Simulation summary

| Crystal | Space group | System | Method | Calculated smallest valence-to-conduction band gap at the same k-point [eV] | expt. |
|---|---|---|---|---|---|
| Ga5In3N8 | No. 156 | - | HSE06 hybrid DFT | 1.439 | - |
| PbNa2I4 | No. 65 | - | DD-RSH-CAM | 4.606 | - |
| 2H-tungsten diselenide | No. 194 | [11-20]–[0001] shear strain: +1.5% | rMGGAC | 1.780 | unstrained WSe2 (2H, P63/mmc): smallest direct gap = 1.78 eV (single crystal, 117 K, A exciton series limit, n = 2 to 5, thickness above 200 nm, exciton absorption series) |
| Ga2CuAsSe2 | No. 119 | - | HISS | 1.339 | - |
| AlIn4As4Sb | No. 160 | - | LAK | 0.625 | - |
| gamma-cuprous bromide | - | at a pressure of 0.5 GPa | AM05 | 0.491 | CuBr (zincblende, F-43m) at ambient pressure: band gap = 3.0 eV (direct, approximate) |
| Zn2HgCdSe4 | No. 156 | - | HLE17 | 0.974 | - |
| AlIn3P3Sb | No. 8 | - | r²SCAN+D3(BJ) | 0.475 | - |